Simulation summary

compound; symmetry; case; theory; remark; E_form [eV]
Tl2SiSe3; P-1; neutral Se vacancy (site 1 of 3), 36-atom cell, from the pure elements; r²SCAN; -; 2.15
Co13Pd; Cm; neutral Co vacancy (site 1 of 13), 42-atom cell, Pd-rich; MACE-MPA-0 (machine-learned potential); -; 1.84
Ta4VN5; #187; neutral Ta vacancy defect (Va_{Ta}) (site 2 of 2), relative to the pure elements, supercell of 40 atoms; r²SCAN; -; 3.77
ordered In0.75Ga0.25As; #156; neutral Ga antisite on the In site (GaIn) (site 2 of 3), relative to the pure elements, supercell of 32 atoms; PBEsol+D3; doubtful: it includes the strain energy of another functional's geometry; -0.14